Computed values

1. CuHg2InSe4 [Cm], (010)-oriented surface: r2SCAN+rVV10 surface energy per unit area 0.37 J/m^2
2. Ca23CrHf4O32 [P2/m]: r2SCAN0 formation energy from the elements -3.31 eV per atom
3. Fe2Ga3 [P-3m1]: revTPSS formation energy from the elements -0.17 eV per atom
4. Li4Cr3Ti3V2O16 [P1]: DFT-HSE06 computed smallest valence-to-conduction band separation at the same k-point 1.66 eV
5. HfSnO4 [P2/c]: DD-r2SCANH with spin-orbit coupling computed E_g 6.36 eV
6. LiCuTe [P4/nmm]: r2SCAN+rVV10 calculated density 5.85 g/cc, formation energy ΔE_cp relative to the most competing phases 36 meV/atom, cohesive energy 3.34 eV per atom
7. MgCd2S3 [Cmc21]: the study of doping limits (r2SCAN+rVV10, against HSE06's band edges) upper limit of the Fermi level under n-type doping, measured down from the CBM -0.43 eV, VBM-referenced Fermi energy at the hole-doping limit 0.13 eV, max(n-type doping limit below CBM, p-type doping limit above VBM) 0.13 eV
8. ordered Rb0.5K0.5Cl [R-3m]: DFT-r2SCAN computed E_g 5.66 eV
9. ScAg2Al [Fm-3m]: DFT-r2SCAN specific surface energy of the easiest face in its most favourable termination 1.30 J/m^2
10. C14 Laves phase KAu2 [P63/mmc], (10-13) surface: DFT-r2SCAN workfunction 2.96 eV
11. pyrochlore Sc2Ge2O7, (100)-oriented surface: DFT-r2SCAN surface energy per unit area 2.12 J/m^2
12. Mg14FeSnSi8O32 [P-1]: r2SCAN+U volume 10.7 A^3/atom